Relaxed structures from a DFT study of the aqueous cleavage of the Si-O bond of Si(CH3)(OH)2-OSiH3 (a cluster model of a low-k organosilicate) by water; no further explicit waters

They can include metastable forms and fragments. Learned potentials proposed many of the starting structures.

The reactants' complex (1 C, 10 H, 4 O and 2 Si atoms, singlet), relaxed in B3LYP-D4 in a continuum of water:
17
pbc="F F F"
C -0.717 -2.323 -1.217
Si 0.068 -0.807 -0.528
O 1.1 -0.068 -1.594
O 0.976 -1.201 0.774
O -1.106 0.268 -0.118
Si -1.47 1.8 0.356
O 2.142 0.836 2.139
H -1.399 -2.778 -0.482
H -1.299 -2.078 -2.12
H 0.047 -3.068 -1.49
H 0.728 0.304 -2.408
H 1.42 -0.47 1.275
H -0.69 2.163 1.566
H -1.154 2.76 -0.73
H -2.918 1.856 0.664
H 1.469 1.513 2.317
H 2.804 1.292 1.595

The products' complex (1 C, 10 H, 4 O and 2 Si atoms, singlet), relaxed in B3LYP-D4 in a continuum of water:
17
pbc="F F F"
C 2.105 1.738 1.062
Si 0.674 0.797 0.392
O 1.043 -0.067 -0.976
O 0.151 -0.438 1.346
O -0.646 -2.124 -1.606
Si -2.109 -2.001 -0.844
O -0.523 1.89 0.102
H 2.45 2.491 0.335
H 2.944 1.06 1.284
H 1.825 2.261 1.99
H 1.366 0.408 -1.757
H -0.239 -0.231 2.208
H -3.093 -2.709 -1.697
H -2.504 -0.577 -0.692
H -2.093 -2.639 0.496
H 0.024 -1.429 -1.402
H -1.374 1.571 -0.241

An intermediate (1 C, 10 H, 4 O and 2 Si atoms, singlet), relaxed in B3LYP-D4 in a continuum of water:
17
pbc="F F F"
C -1.252 -1.088 0.568
Si -0.506 0.061 -0.703
O 0.073 -0.461 -2.197
O -2.018 0.541 -1.391
O 1.109 0.083 -0.032
Si 1.972 -0.44 1.243
O -0.416 1.897 -0.176
H -2.273 -1.406 0.311
H -1.292 -0.582 1.548
H -0.627 -1.986 0.697
H 1.013 -0.69 -2.169
H -1.956 1.009 -2.237
H 1.393 0.025 2.534
H 3.355 0.092 1.137
H 2.047 -1.926 1.288
H -1.051 2.56 -0.497
H 0.429 2.31 0.073
